DFT results

crystal	system	method	remark	result
hydroxylated m-HfO₂(1̄11) surface (OH coverage: 2.3 nm⁻² terminal, 2.3 nm⁻² bridging)	band of the torsion of OH bonded to Hf (mixed with the Hf-O stretch of OH bonded to Hf; one mode per cell) at the reacting site before the step O-H* + SiMe3Cl → O-SiMe3* + HCl, lateral cell size 1.3 nm²	DFT-PBEsol	such values missed their lab check in r2SCAN+rVV10	harmonic frequency 537 1/cm
amorphous InGaZnO4 (cooled at 3 K/ps)	O atom (bonded to 1 In, 2 Ga and 1 Zn; 3.20 Å from the defect) at an O vacancy holding one H (charge -1; as H on metal; the missing O was bonded to 3 In; nearest metals In at 1.6 Å, In at 2.1 Å, In at 2.2 Å, Ga at 2.9 Å and Ga at 3.5 Å)	HSE06 on r²SCAN geometries	such values missed their lab check; a learned potential made the glass; metals trap two of the electrons, and in HSE06 such forms are almost never as stable as charge +1	¹⁷O quadrupolar coupling constant C_Q -1.76 MHz